Crystal	Space group	System	Method	Result
Sc3Ni2Zn9	No. 71	-	DFT (r2SCAN)	colour CIELAB (L*) 79; colour CIELAB (a*) 4; colour CIELAB (b*) 3; colour CIELAB (C*) 5
Ba2HfTiSe6	No. 166	-	r²SCAN+rVV10	states at the Fermi level 0.038 per eV per atom
TiTaMnCo	F-43m	-	DFT (r2SCAN)	states at Fermi level with spin-orbit coupling 0.52 per eV per atom; cohesive energy with spin-orbit coupling 5.23 eV/atom
SrLa2Au3	No. 123	-	DFT (r2SCAN)	states at the Fermi level 0.73 per eV per atom
HfMnRu2	No. 225	99Ru Mössbauer parameters	DFT (r2SCAN)	isomer shift against Ru metal (Ru) -0.18 mm/s; quadrupole coupling (Ru) 0.09 mm/s; field gradient Vzz (Ru) 1.21 ×10²¹ V/m²; field gradient's asymmetry (Ru) 0.00
Mg2ZrIn5	No. 139	-	DFT (r2SCAN)	volume 23.1 Å³/atom
TaMnPd14	No. 123	-	DFT (r2SCAN)	field gradient Vzz (Ta) -5.77 ×10²¹ V/m²; field gradient's asymmetry (Ta) 0.00; quadrupole coupling size (Ta) 442 MHz; highest NQR line (Ta) 94.7 MHz; field gradient Vzz (Mn) -0.16 ×10²¹ V/m²; field gradient's asymmetry (Mn) 0.00
ordered Ba0.5Ca0.5Sn3	No. 187	-	DFT (r2SCAN)	interband ε2 (3 eV) 16; interband ε2 (5 eV) 5.6
LaNiCuZn	R3m	-	DFT (r2SCAN)	nearest neighbours (Ni–Zn) 2.46 Å; nearest neighbours (Cu–Zn) 2.50 Å; nearest neighbours (La–Ni) 2.83 Å
LaIrPtGa5	No. 44	-	DFT (r2SCAN)	states at Fermi level with spin-orbit coupling 0.31 per eV per atom
Zn2GaAl3	C2/m	-	DFT (r2SCAN)	volume 15.7 Å³/atom
Y2MnPt4Ga3	No. 115	-	DFT (r2SCAN)	states at the Fermi level per eV per atom of its element (Y 4d) 0.78; states at the Fermi level per eV per atom of its element (Mn 3d) 0.57; states at the Fermi level per eV per atom of its element (Pt 5d) 0.19; states at the Fermi level per eV per atom of its element (Ga 4s) 0.046; states at the Fermi level per eV per atom of its element (Ga 4p) 0.39